DFT results

When Rh5Ir (Amm2, No. 38) is calculated with DFT-r2SCAN, the ε1 at 633 nm is -25 and the imaginary relative permittivity (2nk) at 633 nm is 42.

We ran DFT-r2SCAN on ScMg2Pd2 (C2/m, No. 12) and found that its ε1 at 633 nm is -9.0 and its imaginary relative permittivity (2nk) at 633 nm is 15.

When Y2NiSb2 (P6_3/mmc, No. 194) is calculated with DFT-r2SCAN, the ε1 at 633 nm is 8.5 and the imaginary relative permittivity (2nk) at 633 nm is 16.

We ran r2SCAN+U on cubic quadruple perovskite CaMn7O12 and found that its ε1 at 633 nm is 2.3 and its imaginary relative permittivity (2nk) at 633 nm is 2.7.

When Y3Ga3AlGe2 (P-62m) is calculated with DFT-r2SCAN, the ε1 at 633 nm is -1.8 and the imaginary relative permittivity (2nk) at 633 nm is 26.

When BaSrZn2In2 (P-3m1) is calculated with DFT-r2SCAN, the ε1 at 633 nm is -9.2 and the imaginary relative permittivity (2nk) at 633 nm is 16.

We ran DFT-r2SCAN on TiVMn2 (Fm-3m) and found that its ε1 at 633 nm is 2.1 and its imaginary relative permittivity (2nk) at 633 nm is 20.

We ran DFT-r2SCAN on Sr4GaSn3 (Pmm2) and found that its ε1 at 633 nm is 11 and its imaginary relative permittivity (2nk) at 633 nm is 14.